First-principles data

Formula & System & Functional & Remark & Nuclear quadrupole interaction constant C_Q(¹¹⁵In) [MHz] \\
\hline
InGaZnO$_{4}$ quenched into the amorphous state at 3 K ps⁻¹ & In atom (bonded to 5 O; to 6 O without the defect; 2.47 Å from the defect) at an O vacancy holding two H (charge +2; as one H on metal and a hydroxyl; the missing O was bonded to 2 In, 1 Ga and 1 Zn; nearest metals Ga at 1.9 Å, Zn at 2.1 Å, In at 2.3 Å, In at 2.5 Å and Zn at 3.3 Å) & LAK on r²SCAN geometries & such values missed their lab check, which had only other elements; a learned potential made the glass & -255 \\